First-principles data

formula; symmetry; case; theory; mean-field Néel temperature by linear response [K]
NiAs-type MnSe; -; transition: Néel; r2SCAN linear response, mean field; 631
Ca2MnZnSb2F2; P-4m2; transition: Néel; r2SCAN linear response, mean field; 605